Calculated properties

| Formula | Symmetry | Functional | Calculated band gap [eV] |
|---|---|---|---|
| YAuS2 | No. 15 | HSE | 2.30 |
| CaSbS2I | No. 12 | HSE | 1.90 |